RPBE + dilute-defect thermodynamics predicts that a vacancy on the Si sublattice in CaSi$_{2}$ (No. 166) (6c Si position, closest atom Si at 2.43 Å) (remark: not checked against measurements) has a low-temperature effective formation energy at exact stoichiometry of 2.39 eV. r²SCAN + dilute-defect thermodynamics gives Si vacancy in Ta2Si (I4/mcm) (remark: not checked against measurements) a low-temperature effective formation energy at exact stoichiometry of 2.71 eV.